Simulation summary

| crystal | symmetry | method | remark | enthalpy of mixing ΔH_mix from the P-43m end members HgMg3Se4 and HgMg3Te4 [meV atom⁻¹] |
|---|---|---|---|---|
| rhombohedral Hg1 Mg3 Se1 Te3 | R3m, rhombohedral | DFT (LDA) | doubtful: it includes the strain energy of another functional's geometry | 9.416 |